DFT results

[r2SCAN+rVV10] F-43m GaN(110) on top of C2/c Ta2O5(110): work of separation = 1.37 J/m², shortest distance across = 1.92 Å, interface dipole = 0.37 eV
[r2SCAN+rVV10 with HSE06 band edges] Pnma Ca2Si(011) on F-43m ZnTe(110): valence offset (film less substrate) = 0.63 eV, conduction offset (film less substrate) = -0.72 eV